Calculated properties

At the hybrid DFT (HSE06) level, Li2TiGeO5 (P4/nmm) shows a cell volume per atom of 10.8 Å3/atom.
According to hybrid DFT (HSE06), CdAs2 (cadmium diarsenide) (I4_122, no. 98) has a computed band-gap energy of 0.92 eV. Experimentally, it has a band gap of 1.0 eV (298 K).